Simulation summary

An O atom (bonded to 1 In, 1 Ga and 2 Zn; to 1 In and 3 Zn without the defect; 3.42 Å from the defect) at interstitial H (charge -1; as a hydroxyl; nearest metals Zn at 2.5 Å, Zn at 2.6 Å, Ga at 2.7 Å, Zn at 2.8 Å and Ga at 3.2 Å) in amorphous InGaZnO4 (cooled at 3 K/ps) was studied in r2SCAN (remark: not checked against measurements; a learned potential made the glass; metals trap two of the electrons, and in HSE06 such forms are almost never as stable as charge +1; includes a lasting rearrangement of the glass; without the cell's charged background, about 0.2 eV higher per unit of positive charge; with the core hole its sign may differ), where its initial-state contribution to the O 1s binding energy shift from the average over O atoms in the defect-free film equals -0.20 eV and its initial-state O 1s core-level binding energy shift relative to the same atom in the defect-free structure equals 0.00 eV.